Calculations on MoCl5(a) + AlH3(a) → AlH3Cl(a) + MoCl4(a) on a Mo(110) surface with RPBE//rev-vdW-DF2 (remark: only an estimate, as no saddle converged) yield an activation barrier from the separately adsorbed reactants of 0.58 eV.